Computed values

| formula | method | remark | result |
|---|---|---|---|
| non-crystalline Ge23Te60Se17 | r2SCAN with HSE06's shift | a learned potential made the glass; this method failed a lab check: Tauc gap, between like materials | calculated Tauc gap 0.769 eV |
| non-crystalline 61.1TiO2-21.5Sc2O3-17.4Ta2O5 (mol%) | r2SCAN with HSE06's shift | a learned potential made the glass | calculated Tauc gap 4.206 eV; refractive index at 633 nm 2.242 |